Computed values

## cubic tin monoselenide [P2₁3]
r2SCAN meta-GGA results
magnetic moment per atom: 0.0 μ_B/atom

## hexagonal YNb₆Sn₆ [P6/mmm]
r2SCAN meta-GGA results
magnetic moment per atom: 0.0 μ_B/atom

## tetragonal AcTaO₄ [I4₁/a]
r2SCAN meta-GGA results
magnetic moment per atom: 0.0 μ_B/atom

## tetragonal tantalum monohydride [P4/nmm]
DFT (PBEsol) results
magnetic moment per atom: 0.0 μ_B/atom

## PrNi4Sn2 [I4/mcm]
r2SCAN meta-GGA results
remark: 4f moments left out
magnetic moment per atom: 0.0 μ_B/atom

## rhombohedral AcHO [R3̄m]
r2SCAN meta-GGA results
magnetic moment per atom: 0.0 μ_B/atom

## rhombohedral InTi₄N₃ [R3̄m]
r2SCAN meta-GGA results
magnetic moment per atom: 0.0 μ_B/atom

## hexagonal K₂SrP₆ [P6/mmm]
r2SCAN+rVV10 results
magnetic moment per atom: 0.0 μ_B/atom

## trigonal Pt₂TiS₆ [P3̄1m]
r2SCAN+rVV10 results
magnetic moment per atom: 0.0 μ_B/atom

## monoclinic Nd₆Ti₈O₂₅ [C2/c]
r2SCAN meta-GGA results
remark: 4f moments left out
magnetic moment per atom: 0.0 μ_B/atom

## monoclinic TiSn₆F₁₆ [C2/c]
r2SCAN+rVV10 results
magnetic moment per atom: 0.0 μ_B/atom

## orthorhombic Sc₃PdC₄ [Immm]
r2SCAN meta-GGA results
magnetic moment per atom: 0.0 μ_B/atom

## GaAlTeO6 [P312]
DFT (PBE) results
magnetic moment per atom: 0.0 μ_B/atom

## CuScIn2Cl6 [Fm-3m]
r2SCAN meta-GGA results
magnetic moment per atom: 0.0 μ_B/atom

## triclinic CuP₄S₃I [P1̄]
r2SCAN+rVV10 results
magnetic moment per atom: 0.0 μ_B/atom

## orthorhombic hafnium titanate [Pnc2]
r2SCAN meta-GGA results
magnetic moment per atom: 0.0 μ_B/atom

## rock-salt lead telluride
DFT (PBEsol) results
magnetic moment per atom: 0.0 μ_B/atom

## orthorhombic ZrCuP [Pnma]
DFT (PBEsol) results
magnetic moment per atom: 0.0 μ_B/atom

## BaLaIn2 [P4/mmm]
r2SCAN meta-GGA results
magnetic moment per atom: 0.0 μ_B/atom

## trigonal ScHfI₆ [P3̄1m]
r2SCAN+rVV10 results
magnetic moment per atom: 0.0 μ_B/atom

## Pa3Ir [I-42m]
r2SCAN meta-GGA results
magnetic moment per atom: 0.0 μ_B/atom

## RbKSn4 [F-43m]
r2SCAN meta-GGA results
magnetic moment per atom: 0.0 μ_B/atom

## Ac2Ge2O7 [Cmc21]
r2SCAN meta-GGA results
magnetic moment per atom: 0.0 μ_B/atom

## trigonal SrSnGe [P3m1]
DFT (PBEsol) results
magnetic moment per atom: 0.0 μ_B/atom